Calculated properties

crystal & case & method & remark & result \\
\hline
bare (100)-oriented copper surface & ordered monolayer of the thiol C11H25NS (R-SH → RS* + ½ H2, R = 11-aminoundecyl) & BEEF-vdW on rev-vdW-DF2 geometries & this kind of calculation missed its lab check; without the metal adatoms that real thiolates bind & most stable coverage by energy per molecule (among 3.94, 4.51 and 5.26) 4.51 molecules/nm² \\
bare GaN(10-10) surface & ordered monolayer of the carboxylic acid C13H10O2 (R-COOH → RCOO* + H*, R = biphenyl-4-yl, H* on a surface anion) & BEEF-vdW on rev-vdW-DF2 geometries & this kind of calculation missed its lab check & most stable coverage by energy per molecule (among 2.43, 3.04 and 4.06) 3.04 molecules/nm² \\
bare (111)-oriented rhodium surface & ordered monolayer of the amine C12H27N (R-NH2 → RNH2*, R = dodecyl) & BEEF-vdW on rev-vdW-DF2 geometries & this kind of calculation missed its lab check & most stable coverage by energy per molecule (among 4.02, 4.6 and 5.36) 4.02 molecules/nm² \\
bare RuO2(110) surface & ordered monolayer of the alcohol C4H10O (R-OH → RO* + H*, R = butyl, H* on a surface anion) & r²SCAN+rVV10 on rev-vdW-DF2 geometries & this kind of calculation missed its lab check; r2SCAN+rVV10's magnetism here may be an artefact; at one density or more, protons moved, so the layer isn't quite the equation's product; at one density or more, without spin, though the layer may be magnetic & most stable coverage by energy per molecule (among 2.55, 3.4 and 5.1) 2.55 molecules/nm² \\
bare tetragonal SrTiO3(001), TiO2-ended & ordered monolayer of the thiol C12H26S (R-SH → RS* + H*, R = dodecyl, H* on a surface anion) & BEEF-vdW on rev-vdW-DF2 geometries & this kind of calculation missed its lab check; at one density or more, protons moved, so the layer isn't quite the equation's product & optimal packing density in terms of energy per molecule, comparing 3.3 and 4.95 3.30 molecules/nm² \\
bare TiN(100) surface & ordered monolayer of the alcohol C10H5F17O (R-OH → RO* + ½ H2, R = 1H,1H,2H,2H-perfluorodecyl) & optB88-vdW on rev-vdW-DF2 geometries & this kind of calculation missed its lab check & most stable coverage by energy per molecule (among 2.8, 3.2 and 3.74) 3.74 molecules/nm² \\
clean rutile SnO2(110) & ordered monolayer of the carboxylic acid C12H24O2 (R-COOH → RCOO* + H*, R = undecyl, H* on a surface anion) & r²SCAN+rVV10 on rev-vdW-DF2 geometries & this kind of calculation missed its lab check; sensitive to the slab's thickness; at one density or more, not every molecule is bonded to the surface; at one density or more, protons moved, so the layer isn't quite the equation's product & most stable coverage by energy per molecule (among 2.33, 3.11 and 4.66) 2.33 molecules/nm² \\
bare (111)-oriented platinum surface & ordered monolayer of the carboxylic acid C3H6O2 (R-COOH → RCOO* + ½ H2, R = ethyl) & rev-vdW-DF2 & this kind of calculation missed its lab check & most stable coverage by energy per molecule (among 3.75, 4.28 and 5) 5.00 molecules/nm² \\